{"compound": "MnTiO3", "space_group": "Pnma", "system": "(100) surface, 10.6 Å film", "method": "hybrid DFT (HSE06)", "remark": "not the ground state; doubtful: the cells may differ in a second way, such as a distortion that only some of them made, so their differences needn't come from the stated change", "computed band gap [eV]": 3.0}
{"compound": "Fe7CoB4", "space_group": "Amm2", "system": "Mn on the Fe site (site 2 of 5), 1 of 21 replaced", "method": "DFT-PBEsol", "substitution energy [eV]": -0.1}
{"compound": "fluorite-type PtSn2", "space_group": "Fm-3m", "system": "(110) surface, 4.6 Å film", "method": "vdW-DF3-opt1", "remark": "doubtful: it includes the strain energy of another functional's geometry", "surface energy [J/m2]": 0.8}
{"compound": "U2ReAl3", "space_group": "P63/mmc", "method": "LDA (VWN)", "density of states within about 0.4 eV of the Fermi level [states/eV per atom]": 1.727, "spin polarisation near the Fermi level [%]": 32.23, "largest spin moment on one atom [μB]": 1.471}